Calculated properties

W(CO)6 on the bare AlN(10-10) surface, coverage 1.08 per nm², intact by r2SCAN+rVV10 (remark: at best metastable, as a reacted form is lower in r2SCAN+rVV10; a bond of the surface opens) -> shortest bond from adsorbate O to surface Al 1.77 Å, shortest bond from adsorbate C to surface N 1.35 Å, largest change in C-O bond length on adsorption 0.184 Å, largest change in W-C bond length on adsorption 0.173 Å